Calculated properties

O2 on O-precovered Rh(111) (9.9 O/nm²), supercell area of 1.01 nm²; rev-vdW-DF2 (remark: the layer rearranges into a higher form than its reference, and a lower one may exist; the search may have missed a lower arrangement of the layer); sum of net atomic Bader charges over the adsorbate -0.53 e; adsorbate-induced work function change 0.13 eV; top harmonic vibrational frequency of the adsorbed species 855 1/cm
AlCl3 adsorbed on α-quartz SiO2(10-10) with 7.6 vicinal silanols per nm², coverage 0.76 per nm², intact; r2SCAN+rVV10; adsorbate charge state from Bader charge analysis (net charge, electron gain negative) 0.04 e; vacuum level shift upon adsorption 0.60 eV
2-dimethylaminoethanol adsorbed on bare Cu(111), coverage 1.14 per nm², intact; r2SCAN+rVV10; adsorbate charge state from Bader charge analysis (net charge, electron gain negative) 0.01 e; work function shift upon adsorption -0.85 eV
CH adsorbed on Ru(0001) precovered with 3.9 CO per nm², 1.02 nm² cell; rev-vdW-DF2; sum of net atomic Bader charges over the adsorbate -0.49 e; adsorbate-induced work function change -0.14 eV; top harmonic vibrational frequency of the adsorbed species 2941 1/cm
Si(100)-(2×1) with one OH and one H on each dimer (OH all on the same side of the row) and adsorbed MoOCl4, molecular adsorbate, areal density 0.85 nm⁻²; r2SCAN+rVV10 (remark: the gap nearly closes, so it's sensitive to the cell and method; at best metastable, as a reacted form is lower in r2SCAN+rVV10); adsorbate charge state from Bader charge analysis (net charge, electron gain negative) -0.43 e; vacuum level shift upon adsorption 1.40 eV; absolute net spin population of the adsorbate from Hirshfeld analysis 0.46 Bohr magnetons
Mo(321) with adsorbed SiOC(CH3)(CHC(CH3)(O)); rev-vdW-DF2; sum of net atomic Bader charges over the adsorbate -1.39 e; ΔΦ_ads at an area of 1.11 nm² per adsorbate -0.42 eV; top harmonic vibrational frequency of the adsorbed species 3033 1/cm
CH2CNC(ads) on Ir(111); rev-vdW-DF2; sum of net atomic Bader charges over the adsorbate -0.64 e; ΔΦ_ads at an area of 1.03 nm² per adsorbate -0.24 eV; top harmonic vibrational frequency of the adsorbed species 3055 1/cm
Cl atom adsorbed on the clean Co(0001) surface, coverage of 1.19 × 10¹⁴ cm⁻²; r2SCAN+rVV10; adsorbate charge state from Bader charge analysis (net charge, electron gain negative) -0.56 e; work function shift upon adsorption -0.04 eV; absolute net spin population of the adsorbate from Hirshfeld analysis 0.09 Bohr magnetons
aminated m-HfO2(001) (3.8 bridging NH2, 3.8 bridging OH per nm²) with adsorbed MoO2Cl2, molecular adsorbate, areal density 0.95 nm⁻²; r2SCAN+rVV10 (remark: the surface is metastable, as it has a lower form); adsorbate charge state from Bader charge analysis (net charge, electron gain negative) -0.25 e; vacuum level shift upon adsorption 1.23 eV
SiCl2OC(CH3)(CHC(CH3)(O)) adsorbate on the Si-terminated (111) surface of CoSi2; rev-vdW-DF2; sum of net atomic Bader charges over the adsorbate -1.48 e; ΔΦ_ads at an area of 1.49 nm² per adsorbate -0.25 eV; top harmonic vibrational frequency of the adsorbed species 3036 1/cm
adsorbed GeCl4 on hydroxylated anatase-TiO2(001), 4.7 terminal OH/nm², molecular adsorbate, areal density 0.78 nm⁻²; r2SCAN+rVV10 (remark: the real surface's reconstruction is left out); adsorbate charge state from Bader charge analysis (net charge, electron gain negative) 0.02 e; vacuum level shift upon adsorption -0.11 eV
adsorbed TiCl4 on a hydroxylated α-Al2O3(1-102) slab with 4.1 terminal OH and 4.1 bridging OH per square nanometre, molecular adsorbate, areal density 0.82 nm⁻²; r2SCAN+rVV10 (remark: a bond of the surface opens); adsorbate charge state from Bader charge analysis (net charge, electron gain negative) -0.38 e; vacuum level shift upon adsorption 0.81 eV
SiH3(NiPr2) adsorbed on a bare Si0.5Ge0.5(100) slab, p(2×2), dimers buckled, molecular adsorbate, areal density 0.82 nm⁻²; r2SCAN+rVV10 (remark: one random arrangement of the alloy); adsorbate charge state from Bader charge analysis (net charge, electron gain negative) -0.03 e; vacuum level shift upon adsorption -1.00 eV
adsorbed Ta(NH3)Br2 on ε-TaN(10-11) (N termination); rev-vdW-DF2 (remark: some starts fell apart, so it may be short-lived); sum of net atomic Bader charges over the adsorbate 0.35 e; ΔΦ_ads at an area of 1.12 nm² per adsorbate -0.88 eV; top harmonic vibrational frequency of the adsorbed species 3447 1/cm
CoCp2 adsorbed on bare W(110), molecular adsorbate, areal density 0.88 nm⁻²; r2SCAN+rVV10 (remark: partly dissociated, with a bond stretched by over 18%); adsorbate charge state from Bader charge analysis (net charge, electron gain negative) -1.92 e; work function shift upon adsorption -1.46 eV; absolute net spin population of the adsorbate from Hirshfeld analysis 0.00 Bohr magnetons
SiOH on the Ru/Si-terminated CsCl-type RuSi(110) surface; rev-vdW-DF2; sum of net atomic Bader charges over the adsorbate 0.54 e; ΔΦ_ads at an area of 0.97 nm² per adsorbate -0.46 eV; top harmonic vibrational frequency of the adsorbed species 3683 1/cm
CH3O adspecies on the Si-terminated (011) surface of PtSi (cell axes b < a < c); rev-vdW-DF2; sum of net atomic Bader charges over the adsorbate -0.78 e; ΔΦ_ads at an area of 1.58 nm² per adsorbate -0.19 eV; top harmonic vibrational frequency of the adsorbed species 3031 1/cm
SiCl4 adsorption on the bare tetragonal-phase SrTiO3(001) slab, TiO2 termination, molecular adsorbate, areal density 0.83 nm⁻²; r2SCAN+rVV10 (remark: the real surface's reconstruction is left out; at best metastable, as a reacted form is lower in r2SCAN+rVV10); adsorbate charge state from Bader charge analysis (net charge, electron gain negative) 0.12 e; vacuum level shift upon adsorption 0.92 eV
CHCHCHCCH adspecies on the Si-terminated (011) surface of IrSi (cell axes b < a < c); rev-vdW-DF2; sum of net atomic Bader charges over the adsorbate -1.53 e; ΔΦ_ads at an area of 1.57 nm² per adsorbate -0.28 eV; top harmonic vibrational frequency of the adsorbed species 3028 1/cm
AlCl3 adsorbed on AlN(10-10), with one OH on each top Al and one H on each top N, coverage 1.08 per nm², intact; r2SCAN+rVV10 (remark: the surface is metastable, as it has a lower form; a bond of the surface opens); adsorbate charge state from Bader charge analysis (net charge, electron gain negative) 0.02 e; vacuum level shift upon adsorption 1.32 eV
Ru(dmbd) adsorbed on Al-terminated RuAl(100), dmbd: 2,3-dimethylbutadiene; rev-vdW-DF2; sum of net atomic Bader charges over the adsorbate -1.56 e; ΔΦ_ads at an area of 1.07 nm² per adsorbate 0.09 eV; top harmonic vibrational frequency of the adsorbed species 3068 1/cm
Ti(NH2)Br2 on the mixed nitrogen/titanium-terminated TiN (100) surface; rev-vdW-DF2; sum of net atomic Bader charges over the adsorbate -0.23 e; ΔΦ_ads at an area of 1.07 nm² per adsorbate 0.43 eV; top harmonic vibrational frequency of the adsorbed species 3430 1/cm
H2S + bare diamond(100)-(2×1) symmetric-dimer system, molecular adsorbate, areal density 0.99 nm⁻²; r2SCAN+rVV10 (remark: a lower magnetic state wasn't used; at best metastable, as a reacted form is lower in r2SCAN+rVV10); adsorbate charge state from Bader charge analysis (net charge, electron gain negative) 0.05 e; vacuum level shift upon adsorption -0.20 eV
cyclo[CCHCHCHCHCH]* on Si-terminated tetragonal MoSi2(112); rev-vdW-DF2; sum of net atomic Bader charges over the adsorbate -0.68 e; ΔΦ_ads at an area of 1.24 nm² per adsorbate -0.27 eV; top harmonic vibrational frequency of the adsorbed species 3098 1/cm
PO adsorbed on the Al-terminated (110) surface of γ-TiAl; rev-vdW-DF2; sum of net atomic Bader charges over the adsorbate -2.06 e; ΔΦ_ads at an area of 1.37 nm² per adsorbate 0.02 eV; top harmonic vibrational frequency of the adsorbed species 497 1/cm
adsorbed CH3CH2CH2C on Si-terminated C54-TiSi2(111); rev-vdW-DF2; sum of net atomic Bader charges over the adsorbate -1.72 e; ΔΦ_ads at an area of 1.36 nm² per adsorbate -0.22 eV; top harmonic vibrational frequency of the adsorbed species 3010 1/cm
ZrCp(NMe2)3 adsorbed on hydroxylated bixbyite Y2O3(111), with 3.1 bridging OH per nm², coverage 0.52 per nm², intact; r2SCAN+rVV10; adsorbate charge state from Bader charge analysis (net charge, electron gain negative) -0.19 e; vacuum level shift upon adsorption 0.22 eV
SiMe3(NHSiMe3) adsorbed on Ge(100)-(2×1), with one Cl on each dimer atom, molecular adsorbate, areal density 0.78 nm⁻²; r2SCAN+rVV10; adsorbate charge state from Bader charge analysis (net charge, electron gain negative) 0.03 e; vacuum level shift upon adsorption -0.05 eV
surface-bound CH3N on silicon-terminated Mo3Si(110); rev-vdW-DF2; sum of net atomic Bader charges over the adsorbate -1.17 e; ΔΦ_ads at an area of 1.35 nm² per adsorbate -0.26 eV; top harmonic vibrational frequency of the adsorbed species 2973 1/cm
Mo/N-terminated β-Mo2N(001) with adsorbed Mo(NH3)Cl3; rev-vdW-DF2 (remark: some starts fell apart, so it may be short-lived); sum of net atomic Bader charges over the adsorbate -0.82 e; ΔΦ_ads at an area of 1.08 nm² per adsorbate -0.55 eV; top harmonic vibrational frequency of the adsorbed species 3460 1/cm
surface-bound TaBr2 on aluminum-terminated Al3Ta(110); rev-vdW-DF2; sum of net atomic Bader charges over the adsorbate -0.53 e; ΔΦ_ads at an area of 1.4 nm² per adsorbate 0.61 eV; top harmonic vibrational frequency of the adsorbed species 219 1/cm
Al(CH3)2BrCl on the mixed aluminum/scandium-terminated Al3Sc (111) surface; rev-vdW-DF2; sum of net atomic Bader charges over the adsorbate -0.79 e; ΔΦ_ads at an area of 1.16 nm² per adsorbate 0.08 eV; top harmonic vibrational frequency of the adsorbed species 3014 1/cm